Crystal & Symmetry & System & Method & Remark & E$_{surf}$ [J m⁻²] & measured \\
\hline
ordered ScGe$_{0.5}$Si$_{0.5}$O(101) slab & P$\bar{4}$m2 & - & r2SCAN & - & 0.9 & - \\
rock salt InP(100) slab & - & - & r2SCAN & - & 0.5 & InP (F-43m): surface energy = 0.86 J/m² (single crystal, (110) face, indentation bend fracture) \\
Cu$_2$Nb$_4$O$_{11}$(20$\bar{1}$) slab & Cc & - & r²SCAN+U & may be polar & 1.0 & - \\
pyrite-type RuO$_2$(111) slab & - & - & r2SCAN & - & 1.5 & - \\
Ti$_4$GaC$_3$ MAX phase(10$\bar{1}$1) slab & - & - & r2SCAN & - & 2.3 & - \\
HfCu$_4$Si$_2$(211) slab & P4$_2$/mnm & - & r2SCAN & - & 1.7 & - \\
(NO$_2$)SbF$_6$(010) slab & Cmmm & - & r²SCAN+rVV10 & - & 0.2 & - \\
Co$_3$Ni(110) slab & Pm$\bar{3}$m & - & r2SCAN & - & 2.7 & - \\
BaAl$_2$Ge$_2$(001) slab & I4/mmm & different surface termination & PBEsol & - & 0.8 & - \\
NaAsN2 & I-42d & (111) surface & r²SCAN+rVV10 & may be polar & 1.5 & - \\
LaPtGe$_2$(031) slab & Immm & - & r2SCAN & - & 1.1 & - \\
Mg$_4$CuAg$_3$Sb$_4$(110) slab & I$\bar{4}$c2 & - & r²SCAN+rVV10 & - & 0.7 & - \\
KMg$_2$ScSe$_2$S$_2$(01$\bar{1}$3) slab & P$\bar{3}$m1 & - & r2SCAN & - & 0.5 & - \\
Sc$_3$Si$_5$(11$\bar{2}$1) slab & P$\bar{6}$2m & - & r2SCAN & - & 1.1 & - \\
Na$_4$ZnO$_3$(001) slab & Cc & - & r2SCAN & - & 0.6 & - \\
Cs$_2$TlAsTe$_3$(211) slab & P2$_1$3 & - & r²SCAN+rVV10 & - & 0.3 & - \\
Sr$_2$Ge(331) slab & Fm$\bar{3}$m & - & r2SCAN & - & 0.6 & - \\
Li8Mg3CdSi4Te16 & P-4 & (111) surface & r2SCAN & - & 0.3 & - \\
Cs4PrDy2BiSeS7 & R3m & (0001) surface & r2SCAN & - & 0.4 & - \\
LiMg$_2$SbP(112) slab & Cmcm & - & r²SCAN+rVV10 & - & 0.6 & - \\
Ti$_6$Ru$_6$AsP$_5$(11$\bar{2}$2) slab & P$\bar{6}$2m & - & r²SCAN+rVV10 & - & 2.0 & - \\
Gd$_2$Fe$_3$Ni$_7$(11$\bar{2}$6) slab & R3m & - & r2SCAN & - & 1.8 & - \\
Ta$_2$MoFe(331) slab & Fm$\bar{3}$m & - & r2SCAN & - & 3.0 & - \\
Fe2CoNi5 & I4/mmm & (110) surface & r2SCAN & - & 2.6 & - \\
Hf$_5$Al$_3$N(11$\bar{2}$0) slab & P6$_3$/mcm & - & r2SCAN & - & 2.1 & - \\
ordered KNaSnSbI$_{0.5}$Br$_{0.5}$(0001) slab & R3m & - & r²SCAN+rVV10 & - & 0.4 & - \\
LiCaO(201) slab & P4$_2$/mmc & - & r2SCAN & perhaps lowered by a distortion & 0.3 & - \\
ordered K$_{0.5}$Na$_{0.5}$AlSb$_4$(110) slab & Pmn2$_1$ & - & r²SCAN+rVV10 & - & 0.6 & - \\
ScNb4MoB12 & P6/mmm & (10-16) surface & r2SCAN & - & 2.0 & - \\
Pb$_2$FeTaO$_6$(001) slab & I4mm & - & r2SCAN & - & 0.8 & - \\
Tm$_5$S$_7$(311) slab & C2/m & - & r²SCAN+rVV10 & - & 0.8 & - \\
Ba$_6$HfO$_8$(111) slab & Fm$\bar{3}$m & - & r2SCAN & - & 0.7 & - \\